Calculated properties

Formula & Symmetry & Case & Theory & Remark & Result \\
\hline
hexagonal MoP (molybdenum phosphide) & P$\bar{6}$m2 & freestanding 1.2-nm-diameter nanowire oriented along the [10$\bar{1}$0] direction, longitudinal transport at 300 K, one 44-atom Mo$_{22}$P$_{22}$ unit per period & r2SCAN & not checked against measurements; magnetic here, unlike the bulk, perhaps spuriously; functionals differ widely on its moments; the k-mesh may miscount a channel & ballistic conductance 3.01 G₀; ballistic conductance per cross-sectional area 0.206 ×10¹⁵ S/m²; ratio to the bulk's ballistic conductance per area 0.347; ratio to the bulk's conductivity (at the same constant relaxation time) 0.0802; share of the ballistic conductance in the majority spin channel 60 % \\
tetragonal intermetallic Al$_{3}$Ti & I4/mmm & freestanding 0.65-nm-diameter nanowire oriented along the [100] direction, D022 structure, 8 atoms per repeat, as Al6Ti2, 300 K, current along the wire & RPBE on rescaled r²SCAN geometries & not checked against measurements & ballistic conductance 2.47 G₀; ballistic conductance per cross-sectional area 0.571 ×10¹⁵ S/m²; ratio to the bulk's ballistic conductance per area 1.06; ratio to the bulk's conductivity (at the same constant relaxation time) 0.674; share of the ballistic conductance in the majority spin channel 45 % \\
Rh & Fm-3m & free-standing 0.81 nm diameter [110] nanowire, 10 atoms per repeat, 300 K, current along the wire & PBEsol on rescaled r²SCAN geometries & not checked against measurements; functionals differ widely on its moments & ballistic conductance 11.5 G₀; ballistic conductance per cross-sectional area 1.76 ×10¹⁵ S/m²; ratio to the bulk's ballistic conductance per area 0.757; ratio to the bulk's conductivity (at the same constant relaxation time) 0.410; share of the ballistic conductance in the majority spin channel 50 % \\
cubic Ir & Fm$\bar{3}$m & freestanding 1.23-nm-diameter nanowire oriented along the [100] direction, 32 atoms per unit cell, T = 300 K, transport along the wire axis & RPBE on rescaled r²SCAN geometries & not checked against measurements & ballistic conductance 15.5 G₀; ballistic conductance per cross-sectional area 0.991 ×10¹⁵ S/m²; ratio to the bulk's ballistic conductance per area 0.493; ratio to the bulk's conductivity (at the same constant relaxation time) 0.224 \\
cubic intermetallic RhAl & Pm$\bar{3}$m & freestanding 1.46-nm-diameter nanowire oriented along the [100] direction, longitudinal transport at 300 K, one 38-atom Al$_{19}$Rh$_{19}$ unit per period & PBEsol + non-self-consistent spin-orbit coupling on rescaled r²SCAN geometries & not checked against measurements & ballistic conductance 10.7 G₀; ballistic conductance per cross-sectional area 0.492 ×10¹⁵ S/m²; ratio to the bulk's ballistic conductance per area 1.03; ratio to the bulk's conductivity (at the same constant relaxation time) 0.813 \\
NbP & I41md & free-standing 1.25 nm diameter [110] nanowire, 36 atoms per repeat, as Nb18P18, 300 K, current along the wire & PBEsol + non-self-consistent spin-orbit coupling on rescaled r²SCAN geometries & not checked against measurements; partly reconstructed from the ideal cut; functionals differ widely on its moments; its moments gain little, and may vanish with more k-points; the k-mesh may miscount a channel & ballistic conductance 2.60 G₀; ballistic conductance per cross-sectional area 0.168 ×10¹⁵ S/m²; ratio to the bulk's ballistic conductance per area 2.60; ratio to the bulk's conductivity (at the same constant relaxation time) 0.716 \\
PtAl & P213 & free-standing 0.59 nm diameter [111] nanowire, 16 atoms per repeat, as Al8Pt8, 300 K, current along the wire & PBEsol + non-self-consistent spin-orbit coupling on rescaled r²SCAN geometries & not checked against measurements; partly reconstructed from the ideal cut & ballistic conductance (Fermi level shifted by -0.2 eV) 1.10 G₀; ballistic conductance (Fermi level shifted by -0.1 eV) 1.02 G₀; ballistic conductance (Fermi level shifted by +0.1 eV) 1.21 G₀; ballistic conductance (Fermi level shifted by +0.2 eV) 2.08 G₀ \\
W & Im-3m & free-standing 0.61 nm diameter [111] nanowire, 5 atoms per repeat, 300 K, current along the wire & PBEsol + non-self-consistent spin-orbit coupling on rescaled r²SCAN geometries & not checked against measurements & ballistic conductance (Fermi level shifted by -0.2 eV) 4.67 G₀; ballistic conductance (Fermi level shifted by -0.1 eV) 5.40 G₀; ballistic conductance (Fermi level shifted by +0.1 eV) 6.00 G₀; ballistic conductance (Fermi level shifted by +0.2 eV) 5.83 G₀ \\
hexagonal WC (tungsten carbide) & P$\bar{6}$m2 & freestanding 0.85-nm-diameter nanowire oriented along the [2$\bar{1}$$\bar{1}$0] direction, longitudinal transport at 300 K, one 16-atom W$_{8}$C$_{8}$ unit per period & r2SCAN & not checked against measurements; magnetic here, unlike the bulk, perhaps spuriously; functionals differ widely on its moments; its moments gain little, and may vanish with more k-points; another spin state competes & ballistic conductance (Fermi level shifted by -0.2 eV) 5.30 G₀; ballistic conductance (Fermi level shifted by -0.1 eV) 6.09 G₀; ballistic conductance (Fermi level shifted by +0.1 eV) 4.81 G₀; ballistic conductance (Fermi level shifted by +0.2 eV) 6.81 G₀ \\
cubic intermetallic Al$_{3}$Sc & Pm$\bar{3}$m & freestanding 0.65-nm-diameter nanowire oriented along the [100] direction, longitudinal transport at 300 K, one 8-atom Al$_{6}$Sc$_{2}$ unit per period & RPBE on rescaled r²SCAN geometries & not checked against measurements & ballistic conductance 3.72 G₀; ballistic conductance per cross-sectional area 0.843 ×10¹⁵ S/m²; ratio to the bulk's ballistic conductance per area 1.47; ratio to the bulk's conductivity (at the same constant relaxation time) 0.730 \\
cubic Ta & Im$\bar{3}$m & freestanding 0.57-nm-diameter nanowire oriented along the [111] direction, 4 atoms per unit cell, T = 300 K, transport along the wire axis & r2SCAN & not checked against measurements; partly reconstructed from the ideal cut; magnetic here, unlike the bulk, perhaps spuriously & ballistic conductance (Fermi level shifted by -0.2 eV) 4.53 G₀; ballistic conductance (Fermi level shifted by -0.1 eV) 4.47 G₀; ballistic conductance (Fermi level shifted by +0.1 eV) 4.94 G₀; ballistic conductance (Fermi level shifted by +0.2 eV) 4.89 G₀ \\
cubic intermetallic NiAl & Pm$\bar{3}$m & freestanding 1.27-nm-diameter nanowire oriented along the [111] direction, longitudinal transport at 300 K, one 54-atom Al$_{27}$Ni$_{27}$ unit per period & PBEsol on rescaled r²SCAN geometries & not checked against measurements & ballistic conductance 13.2 G₀; ballistic conductance per cross-sectional area 0.800 ×10¹⁵ S/m²; ratio to the bulk's ballistic conductance per area 0.738; ratio to the bulk's conductivity (at the same constant relaxation time) 0.493 \\
PtSi & Pnma & free-standing 0.62 nm diameter [001] nanowire, 12 atoms per repeat, as Pt6Si6, 300 K, current along the wire & PBEsol on rescaled r²SCAN geometries & not checked against measurements; partly reconstructed from the ideal cut & ballistic conductance (Fermi level shifted by -0.2 eV) 1.41 G₀; ballistic conductance (Fermi level shifted by -0.1 eV) 0.876 G₀; ballistic conductance (Fermi level shifted by +0.1 eV) 0.910 G₀; ballistic conductance (Fermi level shifted by +0.2 eV) 1.45 G₀ \\
cubic Mo & Im$\bar{3}$m & freestanding 0.62-nm-diameter nanowire oriented along the [100] direction, 6 atoms per unit cell, T = 300 K, transport along the wire axis & RPBE on rescaled r²SCAN geometries & not checked against measurements; very sensitive to the Fermi level & ballistic conductance 3.45 G₀; ballistic conductance per cross-sectional area 0.886 ×10¹⁵ S/m²; ratio to the bulk's ballistic conductance per area 0.710; ratio to the bulk's conductivity (at the same constant relaxation time) 0.409 \\
cubic CoSi (cobalt silicide) & P2$_{1}$3 & freestanding 0.98-nm-diameter nanowire oriented along the [111] direction, longitudinal transport at 300 K, one 54-atom Co$_{27}$Si$_{27}$ unit per period & RPBE on rescaled r²SCAN geometries & not checked against measurements; partly reconstructed from the ideal cut; the k-mesh may miscount a channel & ballistic conductance 1.13 G₀; ballistic conductance per cross-sectional area 0.113 ×10¹⁵ S/m²; ratio to the bulk's ballistic conductance per area 1.47; ratio to the bulk's conductivity (at the same constant relaxation time) 0.712; share of the ballistic conductance in the majority spin channel 47 % \\
orthorhombic Ru$_{2}$Si (ruthenium silicide) & Pnma & freestanding 0.43-nm-diameter nanowire oriented along the [100] direction, longitudinal transport at 300 K, one 6-atom Ru$_{4}$Si$_{2}$ unit per period & r2SCAN & not checked against measurements; magnetic here, unlike the bulk, perhaps spuriously & ballistic conductance (Fermi level shifted by -0.2 eV) 2.16 G₀; ballistic conductance (Fermi level shifted by -0.1 eV) 1.54 G₀; ballistic conductance (Fermi level shifted by +0.1 eV) 1.12 G₀; ballistic conductance (Fermi level shifted by +0.2 eV) 1.06 G₀ \\
orthorhombic TiSi (titanium silicide) & Pnma & freestanding 0.42-nm-diameter nanowire oriented along the [100] direction, longitudinal transport at 300 K, one 6-atom Ti$_{3}$Si$_{3}$ unit per period & PBEsol on rescaled r²SCAN geometries & not checked against measurements; partly reconstructed from the ideal cut; gapped, so only thermal carriers conduct and the value is very unsure & ballistic conductance 0.0272 G₀; ballistic conductance per cross-sectional area 0.0157 ×10¹⁵ S/m²; ratio to the bulk's ballistic conductance per area 0.0618; ratio to the bulk's conductivity (at the same constant relaxation time) 0.0195 \\
cubic NiSi$_{2}$ (nickel silicide) & Fm$\bar{3}$m & freestanding 1.66-nm-diameter nanowire oriented along the [110] direction, longitudinal transport at 300 K, one 63-atom Ni$_{21}$Si$_{42}$ unit per period & r2SCAN & not checked against measurements & ballistic conductance 14.9 G₀; ballistic conductance per cross-sectional area 0.538 ×10¹⁵ S/m²; ratio to the bulk's ballistic conductance per area 0.976; ratio to the bulk's conductivity (at the same constant relaxation time) 0.848 \\
cubic Nb & Im$\bar{3}$m & freestanding 1.24-nm-diameter nanowire oriented along the [111] direction, 19 atoms per unit cell, T = 300 K, transport along the wire axis & r2SCAN & not checked against measurements; magnetic here, unlike the bulk, perhaps spuriously; functionals differ widely on its moments & ballistic conductance 14.8 G₀; ballistic conductance per cross-sectional area 0.948 ×10¹⁵ S/m²; ratio to the bulk's ballistic conductance per area 0.513; ratio to the bulk's conductivity (at the same constant relaxation time) 0.390; share of the ballistic conductance in the majority spin channel 51 % \\
cubic Pt & Fm$\bar{3}$m & freestanding 0.46-nm-diameter nanowire oriented along the [110] direction, 3 atoms per unit cell, T = 300 K, transport along the wire axis & RPBE on rescaled PBEsol geometries & not checked against measurements; functionals differ widely on its moments; its moments gain little, and may vanish with more k-points & ballistic conductance 4.56 G₀; ballistic conductance per cross-sectional area 2.09 ×10¹⁵ S/m²; ratio to the bulk's ballistic conductance per area 1.04; ratio to the bulk's conductivity (at the same constant relaxation time) 1.05; share of the ballistic conductance in the majority spin channel 55 % \\
Ag & Fm-3m & free-standing 0.55 nm diameter [110] nanowire, 4 atoms per repeat, 300 K, current along the wire & r2SCAN & not checked against measurements & ballistic conductance (Fermi level shifted by -0.2 eV) 2.97 G₀; ballistic conductance (Fermi level shifted by -0.1 eV) 3.00 G₀; ballistic conductance (Fermi level shifted by +0.1 eV) 3.00 G₀; ballistic conductance (Fermi level shifted by +0.2 eV) 3.04 G₀ \\
TaP & I41md & free-standing 1.24 nm diameter [110] nanowire, 36 atoms per repeat, as Ta18P18, 300 K, current along the wire & PBEsol + non-self-consistent spin-orbit coupling on rescaled r²SCAN geometries & not checked against measurements; partly reconstructed from the ideal cut; the k-mesh may miscount a channel & ballistic conductance (Fermi level shifted by -0.2 eV) 4.83 G₀; ballistic conductance (Fermi level shifted by -0.1 eV) 4.33 G₀; ballistic conductance (Fermi level shifted by +0.1 eV) 3.71 G₀; ballistic conductance (Fermi level shifted by +0.2 eV) 3.40 G₀ \\
cubic intermetallic IrAl & Pm$\bar{3}$m & freestanding 0.96-nm-diameter nanowire oriented along the [100] direction, longitudinal transport at 300 K, one 16-atom Al$_{8}$Ir$_{8}$ unit per period & r2SCAN & not checked against measurements & ballistic conductance 7.65 G₀; ballistic conductance per cross-sectional area 0.826 ×10¹⁵ S/m²; ratio to the bulk's ballistic conductance per area 2.56; ratio to the bulk's conductivity (at the same constant relaxation time) 2.22 \\
cubic CoSi$_{2}$ (cobalt silicide) & Fm$\bar{3}$m & freestanding 0.62-nm-diameter nanowire oriented along the [110] direction, longitudinal transport at 300 K, one 9-atom Co$_{3}$Si$_{6}$ unit per period & RPBE on rescaled r²SCAN geometries & not checked against measurements; functionals differ widely on its moments; the k-mesh may miscount a channel & ballistic conductance 2.91 G₀; ballistic conductance per cross-sectional area 0.732 ×10¹⁵ S/m²; ratio to the bulk's ballistic conductance per area 0.935; ratio to the bulk's conductivity (at the same constant relaxation time) 0.557; share of the ballistic conductance in the majority spin channel 56 % \\